Computed values

1. CdIn2GeO6 in P-6m2, at 7.5 GPa: r2SCAN+rVV10 density of states within about 0.2 eV of the Fermi level 0.073 states/eV per atom
2. rhombohedral MgRuSb2 in No. 160: DFT-LDA density of states within about 0.2 eV of the Fermi level 0.669 states/eV per atom, mean Fermi velocity 4.397 10⁵ m/s
3. orthorhombic TaWO4 in No. 65: DFT (PBEsol) density of states within about 0.2 eV of the Fermi level 0.509 states/eV per atom
4. tetragonal Ni2SiAl in No. 123: DFT (PBE) density of states within about 0.2 eV of the Fermi level 0.274 states/eV per atom, mean Fermi velocity 7.773 10⁵ m/s
5. Sn2Zr3CGe4 in Imm2: DFT (r2SCAN) density of states within about 0.2 eV of the Fermi level 0.168 states/eV per atom
6. MnFe3 in P4/mmm, +3% biaxial strain in the (100) plane: DFT (PBEsol) density of states within about 0.2 eV of the Fermi level 0.991 states/eV per atom, mean Fermi velocity 2.619 10⁵ m/s, spin polarisation near the Fermi level 40.02 %, largest spin moment on one atom 2.370 μB, energy relative to the unstrained cell 17.14 meV/atom, mean in-plane stress, positive in tension 8.314 GPa
7. hexagonal Co4C2AsCl in No. 187, at 2 GPa: revTPSS density of states within about 0.2 eV of the Fermi level 0.412 states/eV per atom
8. tetragonal ZrNbN2 in No. 123: DFT (r2SCAN) density of states within about 0.2 eV of the Fermi level 0.452 states/eV per atom
9. trigonal ordered Sn0.25Si0.25Ge0.5 in No. 156: DFT (PBE) density of states within about 0.2 eV of the Fermi level 0.084 states/eV per atom
10. TiCrC2 in R-3m, +1.5% biaxial strain in the (0001) plane: DFT (r2SCAN) density of states within about 0.2 eV of the Fermi level 0.494 states/eV per atom, mean Fermi velocity 2.922 10⁵ m/s
11. tetragonal TiNbN2 in No. 123, +2.4% biaxial strain in the (110) plane, other dimensions held: DFT-LDA density of states within about 0.2 eV of the Fermi level 0.491 states/eV per atom, energy relative to the unstrained cell 27.99 meV/atom, mean in-plane stress, positive in tension 18.16 GPa
12. trigonal MnFe2 in No. 164, -1.5% biaxial strain in the (0001) plane: DFT (PBE) density of states within about 0.2 eV of the Fermi level 1.533 states/eV per atom, mean Fermi velocity 3.105 10⁵ m/s, energy relative to the unstrained cell 8.993 meV/atom, mean in-plane stress, positive in tension -10.67 GPa
13. tetragonal La2RuAlO6 in No. 87: DFT (PBE) density of states within about 0.2 eV of the Fermi level 0.440 states/eV per atom, spin polarisation near the Fermi level -92.46 %, largest spin moment on one atom 0.556 μB
14. cubic TiPt in No. 221, on the lattice of TiFe: DFT (PBE) density of states within about 0.2 eV of the Fermi level 1.215 states/eV per atom
15. orthorhombic B4AlP4As in No. 44: DFT (PBEsol) density of states within about 0.2 eV of the Fermi level 0.129 states/eV per atom
16. hexagonal GaAs in No. 194, on the lattice of AlAs: DFT (r2SCAN) density of states within about 0.2 eV of the Fermi level 0.357 states/eV per atom, mean Fermi velocity 8.117 10⁵ m/s
17. γ-Nb4N3, +3% biaxial strain in the (001) plane: DFT (PBEsol) density of states within about 0.2 eV of the Fermi level 0.429 states/eV per atom, energy relative to the unstrained cell 41.02 meV/atom, mean in-plane stress, positive in tension 17.86 GPa
18. Ta2Si3C5 in I-4m2, +1.6% biaxial strain in the (001) plane, other dimensions held: DFT (PBE) density of states within about 0.2 eV of the Fermi level 0.424 states/eV per atom
19. CdI2-type RhTe2: DFT (PBEsol) density of states within about 0.2 eV of the Fermi level 0.533 states/eV per atom, mean Fermi velocity 6.608 10⁵ m/s
20. MgCuO2 in Cmme: DFT (r2SCAN) density of states within about 0.2 eV of the Fermi level 0.259 states/eV per atom, energy relative to the P21/m structure -58.53 meV/atom
21. cubic Li2AuGe in No. 216: DFT (PBEsol) density of states within about 0.2 eV of the Fermi level 0.255 states/eV per atom, mean Fermi velocity 9.757 10⁵ m/s, shear modulus (Hill average) 35.81 GPa, Young's modulus (Hill average) 92.16 GPa, elastic constant C11 90.31 GPa, elastic constant C12 62.88 GPa
22. orthorhombic RuFe in No. 65: DFT (r2SCAN) density of states within about 0.2 eV of the Fermi level 0.802 states/eV per atom, mean Fermi velocity 4.456 10⁵ m/s, spin polarisation near the Fermi level 18.10 %, largest spin moment on one atom 3.055 μB
23. tetragonal P4As in No. 139: PBE+rVV10L density of states within about 0.2 eV of the Fermi level 0.369 states/eV per atom
24. cubic ScI2 in No. 225: rev-vdW-DF2 density of states within about 0.2 eV of the Fermi level 1.948 states/eV per atom, mean Fermi velocity 1.350 10⁵ m/s
25. rhombohedral K2Mg3Ga3 in No. 160, +1.12% shear strain between [11-20] and [1-100]: DFT (PBEsol) density of states within about 0.2 eV of the Fermi level 0.315 states/eV per atom, energy relative to the unstrained cell 0.101 meV/atom, shear stress 0.117 GPa
26. PbSnSbBi in R3m: AM05 (remark: doubtful: it relaxed to a cell whose proportions differ from the given one's by over 8%) density of states within about 0.2 eV of the Fermi level 0.231 states/eV per atom, mean Fermi velocity 6.486 10⁵ m/s
27. cubic MnRhPdSn in No. 216, at 15 GPa: DFT (PBE) density of states within about 0.2 eV of the Fermi level 0.606 states/eV per atom, mean Fermi velocity 4.833 10⁵ m/s, spin polarisation near the Fermi level -22.82 %, largest spin moment on one atom 3.554 μB
28. AgZrS2 in R3m: DFT (PBE) density of states within about 0.2 eV of the Fermi level 0.418 states/eV per atom, mean Fermi velocity 4.555 10⁵ m/s
29. cubic Ni4TiAl3 in No. 229: DFT-LDA density of states within about 0.2 eV of the Fermi level 0.608 states/eV per atom
30. orthorhombic YHfC4 in No. 47: DFT (PBEsol) density of states within about 0.2 eV of the Fermi level 0.208 states/eV per atom
31. monoclinic AgAl3 in No. 12, +1.6% biaxial strain in the (001) plane: DFT-LDA (remark: doubtful: the k-mesh, or the interpolation on it, may be too coarse) density of states within about 0.2 eV of the Fermi level 0.313 states/eV per atom
32. AuLi3 in Pm-3m: DFT-LDA density of states within about 0.2 eV of the Fermi level 0.327 states/eV per atom